Calculated properties

r²SCAN predicts that Lu2NbBiO8 [C2] has a mean distance from the Nb site to its 6 nearest neighbours of 2.115 Å.
r2SCAN+rVV10 predicts that NbPt2S6 [C2/m] has a mean distance from the Nb site to its 6 nearest neighbours of 2.485 Å.